According to PET-OMat-S (machine-learned potential), a substitutional Co impurity at the Cr site (Co<sub>Cr</sub>) (site 1 of 2) in HfNb<sub>2</sub>Cr<sub>2</sub>N<sub>5</sub> (R3m) (1 in 8) has a substitution energy of 1.61 eV. At the r2SCAN+rVV10 level, a neutral O vacancy defect (Va<sub>O</sub>) (2-fold site) in glaserite-type K<sub>3</sub>ScV<sub>2</sub>O<sub>8</sub> (42-atom cell, from the pure elements) shows a formation energy of 5.40 eV.